Computed values

compound & space group & method & remark & result \\
\hline
NiSi$_{2}$ & Fm$\bar{3}$m & GFN1-xTB (tight binding) & without LO-TO splitting & top zone-centre optical mode 185 cm-1 \\
B2 ZrRu & Pm$\bar{3}$m & MACE-MPA-0 (machine-learned potential) & - & v$_{L}$ (polycrystal) 5.646 km s⁻¹; transverse elastic wave velocity in the polycrystal 2.850 km s⁻¹; Debye temperature Θ$_{D}$ from the average sound velocity 365.8 K \\